BiIn₃S₄ [Cc] / r²SCAN + SOC (remark: The undoped crystal's own electrons and holes change the coefficient by 10 μV/K or more up to 10¹⁸ per cm³ at 600 K and up to 10¹⁹ at 900 K, and the second set's often at heavier doping and lower temperature too. Those values, of which some even have their sign reversed, hang on the gap, and on giving electrons and holes the same relaxation time. r2SCAN usually makes a gap too narrow. HSE06 gives these bands a gap of 1.05 eV) / 600 K intrinsic carrier concentration: 2.9e+16 cm^-3 / 900 K intrinsic carrier concentration: 7.8e+17 cm^-3
DyCuSn [P6₃mc] / HSE06 / 300 K intrinsic carrier concentration: 4.5e+20 cm^-3 / 600 K intrinsic carrier concentration: 4.7e+20 cm^-3 / 900 K intrinsic carrier concentration: 5e+20 cm^-3
cadmium(II) oxide [Pm-3m] / HSE06 + SOC / 300 K intrinsic carrier concentration: 3.4e+19 cm^-3 / 600 K intrinsic carrier concentration: 5.1e+19 cm^-3 / 900 K intrinsic carrier concentration: 7.6e+19 cm^-3
La₂ZrS₅ [Pnma] / r²SCAN + SOC / 900 K intrinsic carrier concentration: 1.2e+16 cm^-3
matlockite-type lead fluoroiodide / r²SCAN + SOC / 900 K intrinsic carrier concentration: 1e+15 cm^-3
TaNiTe5 [Cmcm] / HSE06 + SOC / 300 K intrinsic carrier concentration: 2.9e+21 cm^-3 / 600 K intrinsic carrier concentration: 2.9e+21 cm^-3 / 900 K intrinsic carrier concentration: 3e+21 cm^-3
Li₃SmBi₂ [P-3m1] / r²SCAN + SOC (remark: The undoped crystal's own electrons and holes change the coefficient by 10 μV/K or more up to 10²⁰ per cm³ at 300 K, up to 10²⁰ at 600 K and up to 10²⁰ at 900 K, and the second set's often at heavier doping and lower temperature too. Those values, of which some even have their sign reversed, hang on the overlap, and on giving electrons and holes the same relaxation time. r2SCAN can close a real gap. In the DFT code and without spin-orbit coupling, HSE06 gives these bands no gap) / 300 K intrinsic carrier concentration: 1.9e+20 cm^-3 / 600 K intrinsic carrier concentration: 2.1e+20 cm^-3 / 900 K intrinsic carrier concentration: 2.6e+20 cm^-3
ScInSe₂ [R3m] / HSE06 + SOC / 300 K intrinsic carrier concentration: 1e+16 cm^-3 / 600 K intrinsic carrier concentration: 1e+18 cm^-3 / 900 K intrinsic carrier concentration: 6.9e+18 cm^-3
chalcopyrite InAlAs2 [I-42d] / r²SCAN + SOC / 900 K intrinsic carrier concentration: 6.3e+15 cm^-3
Ag₂HgSiTeS₃ [Cm] / r²SCAN + SOC (remark: The undoped crystal's own electrons and holes change the coefficient by 10 μV/K or more up to 10¹⁸ per cm³ at 600 K and up to 10¹⁹ at 900 K, and the second set's often at heavier doping and lower temperature too. Those values, of which some even have their sign reversed, hang on the gap, and on giving electrons and holes the same relaxation time. r2SCAN usually makes a gap too narrow. HSE06 gives these bands a gap of 1.09 eV) / 300 K intrinsic carrier concentration: 2.3e+14 cm^-3 / 600 K intrinsic carrier concentration: 1.6e+17 cm^-3 / 900 K intrinsic carrier concentration: 1.9e+18 cm^-3
Sr₃InP₃ [Pnma] / HSE06 + SOC / 900 K intrinsic carrier concentration: 1.1e+16 cm^-3
Tl₂PbZrSe₄ [C2/c] / HSE06 + SOC / 600 K intrinsic carrier concentration: 5.4e+15 cm^-3 / 900 K intrinsic carrier concentration: 1.6e+17 cm^-3
KNdPdO3 [C2/m] / r²SCAN + SOC (remark: The undoped crystal's own electrons and holes change the coefficient by 10 μV/K or more up to 10¹⁸ per cm³ at 600 K and up to 10²⁰ at 900 K, and the second set's often at heavier doping and lower temperature too. Those values, of which some even have their sign reversed, hang on the gap, and on giving electrons and holes the same relaxation time. r2SCAN usually makes a gap too narrow. In the DFT code and without spin-orbit coupling, HSE06 gives these bands a gap of 2.35 eV) / 600 K intrinsic carrier concentration: 1.6e+17 cm^-3 / 900 K intrinsic carrier concentration: 4.1e+18 cm^-3
Cs₂Pt₃Se₄ [Fmmm] / r²SCAN + SOC / 900 K intrinsic carrier concentration: 4.6e+16 cm^-3
samarium bismuthide [Fm-3m] / HSE06 / 300 K intrinsic carrier concentration: 4e+20 cm^-3 / 600 K intrinsic carrier concentration: 4.1e+20 cm^-3 / 900 K intrinsic carrier concentration: 4.3e+20 cm^-3
HgZn₃Se₄ [Pmn2₁] / HSE06 + SOC / 900 K intrinsic carrier concentration: 9e+14 cm^-3